Compound & Case & Theory & Remark & Electronic energy of the singlet relative to the triplet [eV] \\
\hline
gaseous CoH(cod) & name: (1,5-cyclooctadiene)hydridocobalt & ωB97M-V//ωB97X-D3(BJ) & the singlet is spin-contaminated, so the true gap may differ much; a ground state's spin is unsure & 0.51 \\